Sn3Si4C5Ge2 in Cm, monoclinic by PET-OMat-S (machine-learned potential) -> formation energy 0.39 eV per atom
MoSnS4 in P-6m2, hexagonal by optB88-vdW -> formation energy -0.50 eV per atom
TiMoCSn in Pmm2, orthorhombic by GGA-PBE -> formation energy 0.76 eV per atom
SnTi2ZrTe8 in C2/m, monoclinic by DFT-LDA (remark: doubtful: it includes the strain energy of another functional's geometry) -> formation energy -0.58 eV per atom
AuInSn2 in P-6m2 by r²SCAN+rVV10 (remark: doubtful: it includes the strain energy of another functional's geometry) -> formation energy -0.04 eV per atom
NiPtSi2 in Pmn21, orthorhombic by GGA-PBEsol -> formation energy -0.63 eV per atom
SnO2 in P3221 by GGA-PBE -> formation energy -1.33 eV per atom [experimental value: SnO2 (cassiterite, P42/mnm): formation enthalpy -580.8 kJ/mol, or -2.007 eV/atom (298 K)]
ordered Sn0.5Ge0.25Si0.25 in R3m, rhombohedral by SevenNet-0 (machine-learned potential) -> formation energy 0.10 eV per atom
BiScO3 in R32, rhombohedral by DFT-LDA (remark: doubtful: it includes the strain energy of another functional's geometry) -> formation energy -2.48 eV per atom
Cr4MgO8 in F-43m, cubic by GGA-PBE (remark: doubtful) -> formation energy -2.01 eV per atom
ordered ZrS1.6Se0.4 in P-3m1, trigonal by r²SCAN+rVV10 (remark: doubtful: it includes the strain energy of another functional's geometry) -> formation energy -1.80 eV per atom
ScYN2 in C2/m, monoclinic by GGA-PBE -> formation energy -2.00 eV per atom